cubic IrGe<sub>2</sub> (space group #225) was studied in PBEsol, where its density of states N(E) averaged over approximately E<sub>F</sub> ± 0.4 eV equals 0.440 states/eV per atom.

Ir<sub>Co</sub> in tetragonal AlCuCoTa (space group #99) (1 in every 8 substituted) was studied in r2SCAN, where its density of states N(E) averaged over approximately E<sub>F</sub> ± 0.4 eV equals 0.577 states/eV per atom.